Computed values

| Crystal | Space group | System | Method | Result |
|---|---|---|---|---|
| AgAuSe | #11 | - | r²SCAN | bulk modulus K 44 GPa |
| Hg3In2O6 | #193 | - | r²SCAN | calculated bandgap energy 1.57 eV |
| Mn2GaCrS4 | P-3m1 | - | r²SCAN | calculated bandgap energy 1.06 eV |
| HfO2 | Pa-3 | - | TASK | calculated offset of the lowest direct gap above the band gap from the TASK meta-GGA 0.60 eV |
| Mg2RhCuSb2 | #122 | (111) face | r2SCAN+rVV10 | surface energy σ 1.21 J m-2 |
| KSc3Zr2S6 | #166 | - | r²SCAN | bulk modulus K 84 GPa |
| FeIr3 | Pm-3m | - | r²SCAN | G-modulus 162 GPa; Young's modulus 414 GPa |
| Gd2YMg2Si3O11N | #82 | - | r²SCAN | bulk modulus K 167 GPa |
| Ta2W3Ni4 | #107 | - | r²SCAN | average energy of a set of vacancies 2.55 eV |
| Ba4Al6O12(O2) | #160 | - | r²SCAN | bulk modulus K 78 GPa |
| Sr2HfZrO6 | #14 | neutral missing oxygen atom | r²SCAN | net magnetic moment of the vacancy supercell relative to the pristine supercell 0.00 μB |
| Ag3Po2 | #113 | - | r²SCAN | E_f 0.03 eV per atom |
| NaLiAl2O4 | #10 | neutral missing oxygen atom | r²SCAN | net magnetic moment of the vacancy supercell relative to the pristine supercell 0.00 μB |
| BaTiP2 | P4/nmm | - | r²SCAN | E_f -1.26 eV per atom |
| AgIn3P2Te2 | #115 | - | r2SCAN+rVV10 | density 5.47 g/cm³; energy relative to competing phases 25 meV/atom; atomization energy per atom 3.22 eV per atom |
| NiAs-type PtSn | - | (11-20) face | GGA-PBEsol | surface energy σ 1.24 J m-2 |